Simulation summary

r²SCAN run on Ca3Ni8In in R3m, neutral Ni vacancy (site 3 of 4), 36-atom cell finished: average displacement of first-nearest-neighbor atoms away from the defect site = 0.065 angstrom, max. displacement of host atoms = 0.163 angstrom
GGA-PBEsol run on Cr3W(1 1 0) in Fm-3m, #225, thickness t = 10.3 Å finished: work function Φ = 4.86 eV
WC run on Zn3Sb2 in P-1, (100) surface, 4.2 Å film (remark: doubtful: it includes the strain energy of another functional's geometry) finished: surface energy γ = 0.45 J/m^2
r²SCAN run on Ni3Sn2 in R-3m finished: formation enthalpy = -0.19 eV atom⁻¹ [experiment: Ni3Sn2 (phase not stated): formation enthalpy = -156 kJ/mol (298 K)]
r2SCAN+rVV10 run on Al2In4P3As3 in P3m1, #156, Si-for-Al substitution (site 1 of 2), 1 of 8 replaced (remark: doubtful: the moment doesn't fit the electron count, so bands are partly filled on this k-mesh) finished: calculated maximum gap around the Fermi energy = 0.350 eV, calculated electronic gap between occupied and empty levels = 0.000 eV
GGA-PBEsol run on SnNb in Cmcm, #63 finished: formation enthalpy = -0.15 eV atom⁻¹
r²SCAN run on Fe3Ge in Fm-3m, (110) surface, 6.0 Å film finished: work function Φ = 4.63 eV
HISS run on ordered Ta0.8Nb0.2C, (001)-oriented film, roughly 9 angstroms thick finished: work function Φ = 3.39 eV
HSE06 run on NaKTeBr6 in P312, #149, neutral native Na interstitial, 27 atoms per supercell finished: calculated maximum gap around the Fermi energy = 2.471 eV, calculated electronic gap between occupied and empty levels = 0.000 eV, total spin moment per cell = 0.999 μ_B, largest local spin magnetic moment μ_spin = 0.183 μ_B
MS1 run on V5TaC6(0 1 0) in C2/m, #12, thickness t = 8.9 Å finished: work function Φ = 4.29 eV
r2SCAN+rVV10 run on ordered Sr0.5Ca0.5AgAs(11-20) in P-3m1, #164, thickness t = 11.1 Å finished: ionisation energy = 3.88 eV
HSE06 run on SnZnBa2(0 1 0) in P21/m, #11, thickness t = 7.2 Å (remark: doubtful: the gap is so narrow that the bands may be crossed or inverted) finished: calculated E_gap = 0.12 eV
GGA-PBEsol run on NiCo3Fe3 in I4mm, #107 (remark: without LO-TO splitting) finished: highest-frequency Γ mode without LO–TO splitting = 317 cm⁻¹
HISS run on Pd2PtTe6(10-10) in R-3, #148, thickness t = 8.1 Å finished: work function Φ = 5.03 eV
HSE06+D3(BJ) run on Ti2Sn3Se10 in P-1, Bi substituting for Se (site 2 of 5), 1 in 20 finished: density of states within about 0.4 eV of the Fermi energy = 0.159 states/eV per atom
LDA run on Se18S8I in C2, #5, middle pair (remark: doubtful: it includes the strain energy of another functional's geometry) finished: energy change ΔE on forming the pair from isolated defects = -0.325 eV
GGA-PBEsol run on CsAlTe2 in I4/mcm finished: formation enthalpy = -0.78 eV atom⁻¹
r²SCAN run on Tc2P3(1 0 0) in C2/m, #12, thickness t = 10.2 Å finished: mean NN distance = 2.351 angstrom, geometric slab thickness excluding atomic radii = 8.720 angstrom, shortest interatomic distance = 2.217 angstrom
HSE06 run on Al2ZnSiN4 in I-42m, #121 finished: lattice parameter a = 6.236 angstrom, cell parameter along the b axis = 6.236 angstrom, lattice parameter c = 8.484 angstrom, density ρ = 4.095 g/cm^3, mean NN distance = 1.819 angstrom, mean interatomic distance between aluminum and its 4 nearest neighbouring atoms = 1.889 angstrom
HSE06 run on ZnNiRuSc in F-43m, #216 (remark: doubtful: it includes the strain energy of another functional's geometry) finished: formation enthalpy = -0.40 eV atom⁻¹
GGA-PBEsol run on AuNiNb6 in Pm-3, #200, neutral Ni-on-Nb antisite, 32-atom simulation cell, with respect to the elemental phases finished: energy of formation = 0.26 eV
r²SCAN run on Ba5Sb4 in Cmce, (001) surface, 13.5 Å film finished: surface energy γ = 0.42 J/m^2
r²SCAN run on InPd7 in Fm-3m, #225, Hg-for-In substitution, 1 of 4 replaced finished: lattice parameter a = 7.905 angstrom, average nearest-neighbor distance at the 12-coordinate dopant site = 2.812 angstrom, volume change per atom = 0.141 %
GGA-PBEsol run on TiGeO4 in I-4m2, (100) surface, 7.4 Å film finished: surface energy γ = 0.81 J/m^2